Simulation summary

According to DFT (PBEsol), Fe5Ni2 (space group C2/m) has a net spin moment of 1.86 μB per atom.
At the DFT (PBEsol) level, CrFeCoZn (space group F-43m) shows a net spin moment of 1.70 μB per atom.
According to DFT (PBEsol), MnFeNi6 (space group Fm-3m) has a net spin moment of 1.22 μB per atom.
According to DFT (PBEsol), MnZnO2 (space group P-6m2) (remark: not the ground state) has a net spin moment of 1.23 μB per atom.